Calculated properties

Calculations on a single rhodium adatom on the (111) surface of TiN with a full monolayer of fluorine where the next nitrogen layer would be (surface reactions not excluded) with RPBE (remark: the same calculation in r2SCAN+rVV10 missed its lab check; it reacts with the surface, and a lower structure may well be missing; an idealized termination) yield a binding energy against the free atom (positive if bound) of 2.80 eV.
With DD-RSH-CAM, we obtain for I on Te's site in 2H-MoTe2 in P63/mmc a distance from the I atom to its nearest neighbour, Mo (charge 0) of 2.73 Å, a displacement of the I atom from the lattice site (charge 0) of 0.05 Å, a distance from the I atom to its nearest neighbour, Mo (charge -1) of 2.77 Å and a displacement of the I atom from the lattice site (charge -1) of 0.07 Å.
With binary-encounter-Bethe (BEB) theory on G0W0 levels//ωB97X-D3(BJ), we obtain for gaseous MoH4 (name: molybdenum tetrahydride) (remark: not checked against measurements) an electron-impact ionization rate coefficient (Maxwellian electrons, kT = 2 eV) of 2.7e-16 m³/s, an electron-impact ionization rate coefficient (Maxwellian electrons, kT = 3 eV) of 2.2e-15 m³/s, an electron-impact ionization rate coefficient (Maxwellian electrons, kT = 5 eV) of 1.4e-14 m³/s and an electron-impact ionization rate coefficient (Maxwellian electrons, kT = 10 eV) of 6.4e-14 m³/s.
Calculations on a Zn substitutional on Ge in rutile GeO$_2$ in P4$_2$/mnm, No. 136 (charge 0, spin 1, about Cs symmetry, nucleus: Ge with 6 O at 1.82 to 1.95 Å, 1.95 Å from the atom with the most spin) with DD-PBE0 on HSE06 geometries yield a quadrupole coupling eQVzz/h of ⁷³Ge of 22.0 MHz and a net spin on the atom (in its Voronoi cell) of -0.009 electrons.
Calculations on perovskite SrTiO$_3$ with 1 Sr replaced by Ba and 1 Ti by Zr in a supercell of 8 formula units (one quasi-random cell, stress-free, space group R3, pseudocubic axes a ≤ b ≤ c) with DFT (LDA) (remark: the same calculation in r2SCAN+rVV10 missed its lab check; the cell is polar, so this may be a frozen ferroelectric's response; omits the quantum motion that keeps real SrTiO3 non-polar) yield a soft-mode frequency along a of 85 cm-1, a soft-mode frequency along b of 85 cm-1, a soft-mode frequency along c of 85 cm-1, a soft-mode share of the ionic permittivity along a of 0.12, a soft-mode share of the ionic permittivity along b of 0.12 and a soft-mode share of the ionic permittivity along c of 0.12.
Calculations on the band of the symmetric Rh-C stretch of CH3 bonded to two Rh (one mode per cell) at the reacting site after the step OMe* → O* + CH3* (earlier: OMe is adsorbed alone) on uncovered (111) face of rhodium (cell area 1.0 nm²) with rev-vdW-DF2 (remark: such values missed their lab check in r2SCAN+rVV10; the product may have lower forms) yield a harmonic wavenumber of 426 cm-1.
With DFT-PBEsol, we obtain for the band of the C-H stretch of CH3 bonded to Mo and Si (the 3rd highest in wavenumber of 3 such; one mode per cell) at the reacting site after the step SiHMe3 → SiMe3* + H* on uncovered (110) face of molybdenum (cell area 1.1 nm²) (remark: the product may have lower forms) a mean length of the stretching bonds of 1.151 Å.
Calculations on the reaction O-H* + Si2Cl6 → O-Si(SiCl3)Cl2* + HCl (first ligand exchange; SiCl3 = trichlorosilyl) on OH/H$_2$O-terminated GaN(0001) in a 3:1 ratio over all outermost Ga atoms (1.05 nm² surface cell) with HSE06-D3(BJ)//r2SCAN+rVV10 (remark: not checked against measurements; the polar slab has an unscreened field) yield a reaction energy (from the separated reactants to the separated products) of -0.77 eV.
Calculations on one Nb atom on suspended single-layer 1H-WS$_2$ with one O substituting for S on the upper side with r2SCAN+rVV10 (remark: this method missed its lab check; a lower state that displaces an atom of the sheet isn't counted) yield a binding energy (at its deepest site, against the free atom, positive if bound) of 2.52 eV, an energy relative to bulk Nb (at its deepest site) of 4.25 eV and an energy relative to an adatom on the pristine sheet (at its deepest site) of -0.45 eV.
With rev-vdW-DF2 on r2SCAN+rVV10 geometries, we obtain for Hf single atom on freestanding graphene with a one-hexagon pore whose 6 edge atoms are singly passivated by F (remark: the same calculation in r2SCAN+rVV10 missed its lab check; a lower state that displaces an atom of the sheet isn't counted) a binding energy (at its deepest site, against the free atom, positive if bound) of 1.97 eV and an energy relative to an adatom on the pristine sheet (at its deepest site) of -0.35 eV.
Calculations on a complex of a Hf substitutional on Al and a Zn substitutional on Al in sapphire (Al$_2$O$_3$) (charge -1, spin 1/2, about C1 symmetry, nucleus: O with 2 Al at 1.78 to 1.88 Å, 1 Zn at 1.96 Å and 1 Hf at 2.13 Å, 2.13 Å from the atom with the most spin) with r2SCAN on HSE06 geometries yield a quadrupole coupling eQVzz/h of ¹⁷O of 2.34 MHz and a net spin on the atom (in its Voronoi cell) of 0.045 electrons.
With DFT-HSE06, we obtain for a complex of a Mg substitutional on Ti and an O monovacancy in antiferrodistortive TiSrO$_3$ (charge +1, spin 1/2, on the O site with 4 Sr and 2 Ti at a mean 2.49 Å, about C1 symmetry, nucleus: Ti with 5 O at 1.76 to 1.95 Å, 1.94 Å from the atom with the most spin) (remark: this charge is never the stable one; some of the distortion may be the host's own) a principal ⁴⁷Ti hyperfine value (smallest in size) of 5.41 MHz, a principal ⁴⁷Ti hyperfine value (middle in size) of 5.73 MHz, a principal ⁴⁷Ti hyperfine value (largest in size) of 5.81 MHz and a core-polarization part of the isotropic ⁴⁷Ti hyperfine coupling of -1.89 MHz.
With r2SCAN+rVV10, we obtain for rock salt AlN with Ga on 4.17% of the cation sites and La on 4.17% of the cation sites (stress-free, one quasi-random Al44Ga2La2N48 cell) a mean Bader charge of Al of 2.53 e, a mean Bader charge of La of 1.76 e, a mean Bader charge of Ga of 1.76 e and a mean Bader charge of N of -2.47 e.
With DFT-r2SCAN, we obtain for a single La interstitial in low-density amorphous SiO$_2$ (q = +1, average of the lowest-energy sites of the cells) (remark: the glass is a bond-switching model) a Bader charge of La of 2.25 e and a net spin moment of 0.0 μB.
With PBEsol on HSE06 geometries, we obtain for a complex of a C substitutional on O and a N substitutional on O in ZrHfO$_4$ in Pc, No. 7 (polar orthorhombic phase, Hf and Zr in alternate (001) planes, charge 0, spin 1/2, on the O site with 2 Hf and 2 Zr at a mean 2.19 Å and the O site with 2 Hf and 2 Zr at a mean 2.19 Å, about C1 symmetry, nucleus: Hf with 6 O at 2.03 to 2.39 Å and 1 C at 2.60 Å, 2.6 Å from the atom with the most spin) (remark: the isotropic part lacks core polarization) an isotropic ¹⁷⁷Hf hyperfine coupling a of 29.8 MHz and an axial ¹⁷⁷Hf hyperfine coupling b (A∥ = a + 2b) of 5.86 MHz.
Calculations on Nb on Hf's site next to interstitial O in monoclinic HfO2 in P21/c (charge 0, spin 1/2, about C1 symmetry, nucleus: Nb with 7 O at 1.93 to 2.33 Å, part of the defect, 3.66 Å from the atom with the most spin) with PBEsol on HSE06 geometries (remark: transition-metal guests' couplings missed their lab check; this charge is never the stable one) yield an isotropic ⁹³Nb hyperfine coupling a of 0.22 MHz and an axial ⁹³Nb hyperfine coupling b (A∥ = a + 2b) of 0.45 MHz.
With rev-vdW-DF2, we obtain for the reaction Cu(P(CH3)3)(acac)* → Cu(P(CH3)3)* + acac* on Al-terminated θ-CuAl2(001) precovered with 21.9 Cu per nm² (1.83 nm² cell, acac: acetylacetonate) (remark: this method missed its lab check on clean surfaces' barriers; the surface itself rearranges; a bond is so stretched that an adsorbate may be little more than its pieces; the layer rearranges into a lower form than its reference; an adsorbed state may be short-lived; it may split as it lands; the saddle has no imaginary mode on a rigid slab; counts from the reactant's rearranged layer; the layer is metastable) an activation barrier from the adsorbed reactant of 0.39 eV.
With DFT-r2SCAN, we obtain for a Zn atom (bonded to 5 O; 2.89 Å from the defect) at interstitial H (charge -1; as H on metal; nearest metals Zn at 1.6 Å, Zn at 1.7 Å, Zn at 2.7 Å, Zn at 2.9 Å and Zn at 3.0 Å) in amorphous Ga-Zn oxide (Ga:Zn = 1:5) (remark: such values missed their lab check; a learned potential made the glass; usually not the lowest form at this charge; includes a lasting rearrangement of the glass; the sign means little, as η is near 1) a quadrupole coupling C_Q of ⁶⁷Zn of -7.3 MHz and a field-gradient asymmetry η of 0.90.
Calculations on the reaction Ru(C6H6)(chd)* → Ru(cyclo[CCHCHCHCHCH])(chd)* + H* on Ru(10-15) precovered with 11.8 H per nm² (1.69 nm² cell, chd: 1,3-cyclohexadiene) with harmonic transition-state theory on optB88-vdW//rev-vdW-DF2 (remark: the same calculation in rev-vdW-DF2 missed its lab check on clean surfaces' barriers; may be too fast, as any rise to the separated fragments isn't counted) yield a log10 of the reaction probability per collision from the gas (300 °C, if the layer doesn't block it) of 0.0.
Calculations on the (20-25)[1-210] symmetric tilt grain boundary in hcp Ti with RPBE (remark: the same calculation in r2SCAN missed its lab check; may depend on the cell's size) yield a grain boundary energy of 0.597 J/m².
With binary-encounter-Bethe (BEB) theory on G0W0 levels//ωB97X-D3(BJ), we obtain for gaseous AlCl3(NHMe2) (name: trichloro(dimethylamine)aluminium) (remark: not checked against measurements) an electron-impact ionization rate coefficient (Maxwellian electrons, kT = 2 eV) of 3.7e-16 m³/s, an electron-impact ionization rate coefficient (Maxwellian electrons, kT = 3 eV) of 3.7e-15 m³/s, an electron-impact ionization rate coefficient (Maxwellian electrons, kT = 5 eV) of 2.7e-14 m³/s and an electron-impact ionization rate coefficient (Maxwellian electrons, kT = 10 eV) of 1.5e-13 m³/s.
With collision-limit rate theory on PBE0-D3(BJ)//ωB97X-D3(BJ), we obtain for the protonolysis channel of the gas-phase AlF$_3$ + (CH$_3$)$_3$CNH$_2$ reaction leading to Al((CH$_3$)$_3$CNH)F$_2$ + HF (remark: the same calculation in ωB97M-V missed its lab check on rates; no saddle was found, and the real rate may be far lower; the pair may be trapped as a complex) a log10 of an upper bound on the rate constant in cm³ molecule⁻¹ s⁻¹ (100 °C, high-pressure limit) of -20.5, a log10 of an upper bound on the rate constant in cm³ molecule⁻¹ s⁻¹ (200 °C, high-pressure limit) of -18.3, a log10 of an upper bound on the rate constant in cm³ molecule⁻¹ s⁻¹ (300 °C, high-pressure limit) of -16.9 and a log10 of an upper bound on the rate constant in cm³ molecule⁻¹ s⁻¹ (400 °C, high-pressure limit) of -15.9.
Calculations on gaseous TeCl(NEt2) (name: chloro(diethylamido)tellurium) with ωB97M-V//ωB97X-D3(BJ) yield a Te 5p share of the orbital emptied by vertical ionization of 83 %, a Cl 3p share of the orbital emptied by vertical ionization of 12 % and a root-mean-square radius of the orbital emptied by vertical ionization of 1.8 Å.
Calculations on a complex of a Mg substitutional on Si and a Na interstitial defect in quartz (SiO$_2$) in P3$_2$21, No. 154 (charge 0, spin 1/2, about C1 symmetry, nucleus: Si with 4 O at 1.60 to 1.62 Å, 3.47 Å from the atom with the most spin) with DFT-HSE06 (remark: the isotropic part lacks core polarization) yield an isotropic ²⁹Si hyperfine coupling a of 16.2 MHz and an axial ²⁹Si hyperfine coupling b (A∥ = a + 2b) of -1.03 MHz.